Computed values

A15 triniobium germanide in Pm-3n, uniaxial [110] strain of -1.5% / DFT (PBEsol) / DOS near EF (about ±0.2 eV) 1.281 states/eV per atom / stress along the uniaxial loading direction (positive for tension) -1.711 GPa
Au2HgGeTe4 in I-42m, +1% [100] uniaxial strain, lateral dimensions fixed / OFR2 / DOS near EF (about ±0.2 eV) 0.140 states/eV per atom
Ca4La4IrRu in I4/mmm / mBEEF / DOS near EF (about ±0.2 eV) 0.804 states/eV per atom
HfV3Ga2C2 in P3m1, keeping the HfV3Al2C2 lattice / HSE06 hybrid DFT / DOS near EF (about ±0.2 eV) 0.338 states/eV per atom
Sc2HfIr2 in P-3m1 / SCAN / DOS near EF (about ±0.2 eV) 0.539 states/eV per atom
Hf4AlC2As in P-6m2, on the lattice of Hf4SnC2As / HSE06 hybrid DFT / DOS near EF (about ±0.2 eV) 0.347 states/eV per atom
YbNi2Si2 in I4/mmm, (100) biaxial strain, ε∥ = +1.5%, ε⊥ = 0 / r2SCAN meta-GGA / DOS near EF (about ±0.2 eV) 1.386 states/eV per atom / total energy per atom referenced to zero strain 6.011 meV/atom / average in-plane stress (σxx + σyy)/2 (tensile > 0) 4.273 GPa
CuGaSn in F-43m / LDA (VWN) / DOS near EF (about ±0.2 eV) 0.365 states/eV per atom / average Fermi velocity 11.74 10⁵ m/s
Ba2MgIn3 in Cm, +0.75% biaxial strain in the (001) plane / r²SCAN+SOC / DOS near EF (about ±0.2 eV) 0.487 states/eV per atom
PdNiGe in P4/nmm, uniaxial [001] strain of -1% / DFT-LDA / DOS near EF (about ±0.2 eV) 0.154 states/eV per atom / total energy per atom referenced to zero strain 0.931 meV/atom / stress along the uniaxial loading direction (positive for tension) -2.346 GPa
Ti2MoAlN2 in Imm2, at p = 4 GPa / HISS / DOS near EF (about ±0.2 eV) 0.356 states/eV per atom
SrRhGa3 in I4mm / r2SCAN meta-GGA / DOS near EF (about ±0.2 eV) 0.496 states/eV per atom / ħω_p (directional average) 5.406 eV / bare in-plane plasma frequency ωp,ab 5.775 eV / Drude plasma energy ħω_p along the c axis 4.579 eV / direction-averaged ρλ 11.54 10⁻¹⁶ Ω m² / bulk resistivity × MFP, basal plane 10.04 10⁻¹⁶ Ω m²
MoWAl4 in Cmmm / vdW-DF3-opt1 / DOS near EF (about ±0.2 eV) 0.837 states/eV per atom
Zn2Mn2S3Te in Pm / DFT (PBEsol) / DOS near EF (about ±0.2 eV) 0.213 states/eV per atom / largest local magnetic moment (spin contribution) 3.700 Bohr magnetons
CaLa2Te3 in P-3m1 / AM05 / DOS near EF (about ±0.2 eV) 0.441 states/eV per atom / arithmetic mean of the Voigt and Reuss shear moduli 24.18 GPa / Young's modulus E in the Hill approximation 62.75 GPa / C11 82.32 GPa / C12 28.48 GPa / C13 43.58 GPa
MnFeB2 in Amm2, +1.5% biaxial strain in the (001) plane / HISS / DOS near EF (about ±0.2 eV) 0.206 states/eV per atom / spin polarization near the Fermi level 14.73 % / largest local magnetic moment (spin contribution) 3.466 Bohr magnetons / total energy per atom referenced to zero strain 3.603 meV/atom / average in-plane stress (σxx + σyy)/2 (tensile > 0) 4.595 GPa